First-principles data

r²SCAN with semicore states predicts that an O atom (bonded to 2 Ga and 2 Zn at 1.84 to 2.24 Å) in amorphous InGaZnO4 (cooled at 270 K/ps) (defect-free, quenched sample 3) (remark: such values missed their lab check; a learned potential made the glass) has an oxygen-17 quadrupolar coupling C_Q of -2.99 MHz.